With r2SCAN+rVV10, we obtain for cubic WSe3 (tungsten triselenide) (Pm-3m) (remark: doubtful: it includes the strain energy of another functional's geometry) a total-energy difference E − E_P4/mbm of 249.4 meV/atom.
Calculations on orthorhombic BaCaZn2Sn2 (Imm2) with r2SCAN yield a longest Ba–neighbour distance in the first coordination sphere of 3.570 angstrom.
Calculations on orthorhombic CoPd2 (Immm) with PBEsol yield an incompressibility of 209 GPa.
With PBEsol, we obtain for monoclinic Ta5W2 (C2/m) a Debye temperature Θ_D from the average sound velocity of 278.5 K.
With r2SCAN+rVV10, we obtain for tetragonal CO2 (carbon dioxide) (P42/mnm) (relaxed from P41212) (remark: doubtful) a lattice parameter a of 4.194 angstrom.
With r2SCAN, we obtain for AgGaTe2 (I-42d) an effective mass of electrons of 0.08 m₀.
With PBEsol, we obtain for Au4Ni3 (Cm) a density of 16.03 g/cm³, an average distance from each atom to its closest neighbor of 2.611 angstrom, a lattice parameter a of 8.690 angstrom, a unit cell dimension b of 3.743 angstrom, a unit cell dimension c of 6.197 angstrom and a β angle of the conventional unit cell of 97.80 deg.
With r2SCAN, we obtain for Ag6SbNbS8 (P-4m2) a formation enthalpy of -0.3 eV/atom.